{"formula": "Zr3Fe2Si3", "sg": "No. 63", "case": "substitutional Sn impurity at the Si site (SnSi) (next to 2 Fe and 7 Zr), 1 out of 18", "xc": "PET-MAD-S 1.6 (machine-learned potential)", "substitutional energy [eV]": 1.24}
{"formula": "barium iron tantalate", "sg": "No. 225", "case": "substitutional Sn impurity at the Fe site (SnFe), 1 out of 4", "xc": "rMS-RPBEl", "remark": "not the ground state; doubtful: it includes the strain energy of another functional's geometry", "substitutional energy [eV]": -4.29}
{"formula": "lakargiite (calcium zirconate)", "case": "substitutional Ta impurity at the Ca site (TaCa), 1 out of 8", "xc": "MS-B86bl", "remark": "doubtful: it includes the strain energy of another functional's geometry", "substitutional energy [eV]": 6.08}
{"formula": "NbGe2", "sg": "P6422", "case": "Ti substituting for Nb, 1 in 9", "xc": "GGA-PBEsol", "substitutional energy [eV]": -0.33}
{"formula": "Mo9PtNiCu", "sg": "No. 99", "case": "substitutional W impurity at the Mo site (WMo) (next to 8 Mo and 4 Ni), 1 out of 36", "xc": "r2SCAN+SOC", "remark": "doubtful: it includes the strain energy of another functional's geometry", "substitutional energy [eV]": 0.14}
{"formula": "TaWS2Se2", "sg": "No. 156", "case": "substitutional In impurity at the W site (InW), 1 out of 4", "xc": "rev-vdW-DF2", "substitutional energy [eV]": 4.04}
{"formula": "Cs2Ba3Cu2Sb2S10", "sg": "No. 2", "case": "substitutional P impurity at the S site (PS) (site 1 of 5), 1 out of 20", "xc": "r2SCAN+D3(BJ)", "remark": "doubtful: it includes the strain energy of another functional's geometry", "substitutional energy [eV]": 1.93}
{"formula": "ScSbSeTe2", "case": "Bi substituting for Se in a sheet, 1 in 4", "xc": "GGA-PBEsol", "substitutional energy [eV]": 2.44}
{"formula": "Cd6HgSe3Te4", "sg": "Imm2", "case": "Sb substituting for Te (site 1 of 4), 1 in 8", "xc": "r²SCAN", "substitutional energy [eV]": 1.77}
{"formula": "MgSnIn4S8", "sg": "R3m", "case": "Pb substituting for In (6-fold site), 1 in 8", "xc": "HSE", "remark": "doubtful: it includes the strain energy of another functional's geometry", "substitutional energy [eV]": 0.66}
{"formula": "BaScCuS3", "sg": "No. 63", "case": "substitutional P impurity at the S site (PS) (6-fold site), 1 out of 18", "xc": "GGA-PBEsol", "substitutional energy [eV]": 2.46}
{"formula": "ordered Zr0.5Ti0.5Se2", "sg": "No. 10", "case": "substitutional Ru impurity at the Ti site (RuTi), 1 out of 4", "xc": "GGA-PBEsol", "remark": "doubtful: it includes the strain energy of another functional's geometry", "substitutional energy [eV]": 3.07}
{"formula": "tetragonal barium titanate", "case": "substitutional W impurity at the Ti site (WTi), 1 out of 8", "xc": "r²SCAN", "substitutional energy [eV]": 3.70}
{"formula": "UI2O8", "sg": "No. 14", "case": "substitutional Cl impurity at the O site (ClO) (site 2 of 4), 1 out of 32", "xc": "GGA-PBEsol", "substitutional energy [eV]": 2.18}
{"formula": "Ga4Al2PAs5", "sg": "R3", "case": "N substituting for P, 1 in 4", "xc": "r2SCAN+D3(BJ)-ATM+SOC", "remark": "doubtful: it includes the strain energy of another functional's geometry", "substitutional energy [eV]": 1.20}
{"formula": "BaSi4O9", "sg": "P-6c2", "case": "Br substituting for O (2-fold site), 1 in 18", "xc": "PBEsol+D3(BJ)", "remark": "doubtful: it includes the strain energy of another functional's geometry", "substitutional energy [eV]": 6.68}